DFT results

1. monoclinic gallium oxide, N_O–Va_Ga, Ga site: 4-fold O coordination, mean distance 1.84 Å, O site: 3-fold Ga coordination, mean distance 1.87 Å, net moment 1 μB (q = +1) and 2 μB (q = 0), metastable geometry for q = +1: HSE06 hybrid DFT (remark: it has rearranged away from the named sites; the same atoms are lower as another defect; one charge is never the lowest (negative U); one vibration describes it poorly; such values missed their lab check) Huang–Rhys factor in charge state +1, starting from the geometry of charge state 0 27, ħΩ (charge +1, +1/0 configuration coordinate) 85 meV, ħΩ (charge 0, +1/0 configuration coordinate) 48 meV
2. a-InGaZnO (In:Ga:Zn = 5:1:6), O atom (bonded to 3 In and 1 Zn at 1.98 to 2.25 Å), melt-quench model no. 7, without defects: r2SCAN meta-GGA (remark: such values missed their lab check; a learned potential made the glass) NQCC C_Q for ¹⁷O 1.98 MHz, quadrupole asymmetry parameter η 0.08
3. aluminum nitride, point defect P_Al, μ_tot(q = -1) = 1 μB, μ_tot(q = -2) = 0 μB: HISS (remark: one charge is never the lowest (negative U); such values missed their lab check) relaxation energy in charge state -1, from the equilibrium geometry of charge state -2 0.97 eV, Huang–Rhys factor in charge state -1, starting from the geometry of charge state -2 16, ħΩ (charge -1, -1/-2 configuration coordinate) 55 meV, relaxation energy in charge state -2, from the equilibrium geometry of charge state -1 1.04 eV, Huang–Rhys factor in charge state -2, starting from the geometry of charge state -1 17, ħΩ (charge -2, -1/-2 configuration coordinate) 56 meV
4. aqueous [Mn(C2H6O7P2)(H2O)4]⁺ ion, octahedral, quintet, ligand bound by 2 phosphoryl O, protonated at alcohol O and phosphoryl O ×2; ligand, in any protonation state: 1-hydroxyethane-1,1-diphosphonate: ωB97M-V/SMD//B3LYP-D4 with no outer waters minimum Mn–O(phosphoryl) Wiberg bond order 0.51, maximal Wiberg bond index from Mn to a ligand phosphoryl O atom 0.52, smallest WBI between Mn and a coordinated water molecule 0.16, largest Mn–O(water) Wiberg bond index 0.30
5. dissociation of adsorbed (CH3)2NNH2 into adsorbed CH3N(CH2)NH2 and H on CH2CHCH2-precovered Ir(111) (2.9 CH2CHCH2 per nm²), surface cell area 1.03 nm²: r²SCAN+rVV10//rev-vdW-DF2 (remark: the same calculation in rev-vdW-DF2 missed its lab check on clean surfaces' barriers; the layer rearranges into a higher form than its reference, and a lower one may exist; any barrier to entering the layer is left out) apparent activation energy relative to the gas-phase reactant -0.76 eV
6. a-InGaZnO (In:Ga:Zn = 4:1:1), O atom (bonded to 3 In; 3.78 Å from the defect) at an O vacancy holding two H (charge +2; as one H on metal and a hydroxyl; the missing O was bonded to 3 In and 1 Zn; nearest metals In at 2.1 Å, In at 2.3 Å, Zn at 2.3 Å, In at 2.6 Å and Ga at 3.3 Å): r2SCAN meta-GGA (remark: such values missed their lab check; a learned potential made the glass) NQCC C_Q for ¹⁷O 5.85 MHz, quadrupole asymmetry parameter η 0.28
7. the aqueous cleavage of the Si-F bond of Si(OH)3-F by water, 6 further explicit waters, in pure water, associative path: r²SCAN-D4/SMD//B3LYP-D4 (remark: this method missed its lab check; the change with temperature is unreliable) log₁₀(k_TST/s⁻¹) per bond (pure H₂O, 80 °C) 3.1, log₁₀(k_TST/s⁻¹) per bond (pure H₂O, 160 °C) 2.9
8. monoclinic hafnium oxide (P21/c), Sc_Hf–Ta_Hf, charge -1, spin 1/2, about C1 symmetry, nucleus: Hf with 7 O at 2.05 to 2.25 Å, 3.44 Å from the atom with the most spin: r²SCAN on HSE06 geometries (remark: hardly checked against measurements for such a metal; the isotropic part lacks core polarization) isotropic component of the ¹⁷⁷Hf hyperfine tensor 12.9 MHz, axial part (A∥ − A_iso)/2 of the ¹⁷⁷Hf hyperfine tensor 0.42 MHz
9. SrHfO3 perovskite (2 Gd_Sr + 1 Sr vacancy per 8 f.u.), cell relaxed to zero stress, most favorable configuration found, in space group Pm: DFT-LDA (remark: not checked against measurements; 4f levels left out) calculated energy band gap 4.22 eV
10. 3-atom Bi cluster on the Ag(111) surface, lowest-energy flat-lying configuration: r²SCAN+rVV10 shortest Bi-Bi distance in the cluster 3.08 Å, d_min to surface Ag 2.93 Å, overall charge state of the cluster from Bader charge analysis 0.31 e, m_s of the cluster (Hirshfeld, net) 0.0 μB, adhesion energy of the cluster to the support, without cluster relaxation energy (positive = attractive) 4.51 eV
11. zinc-blende GaSb (F-43m), Ga on Sb's site next to Ga on Sb's site, in its lowest form at each charge: DD-r²SCAN (remark: the pair may not be bound; not checked against measurements) lowest principal value of the defect elastic dipole, q = -3, Fermi energy at the valence-band maximum (expansion positive) -9.6 eV, median eigenvalue of P_ij for q = -3 and E_F = E_v (positive = lattice expansion) -3.6 eV, largest eigenvalue of the defect force-dipole tensor at charge -3, with the Fermi level at the valence band edge (positive when the defect expands the lattice) -3.0 eV
12. gas-phase conversion of Sc(NH2)2Cl to Sc(NH2)3 via protonolysis by NH3 with release of HCl: collision-limit rate theory on ωB97M-V//ωB97X-D3(BJ) (remark: this method missed its lab check on rates; no saddle was found, and the real rate may be far lower; the pair may be trapped as a complex) upper bound on log₁₀(k_∞/k_coll) at 100 °C -17.5, upper bound on log₁₀(k_∞/k_coll) at 200 °C -13.9, upper bound on log₁₀(k_∞/k_coll) at 300 °C -11.5, upper bound on log₁₀(k_∞/k_coll) at 400 °C -9.8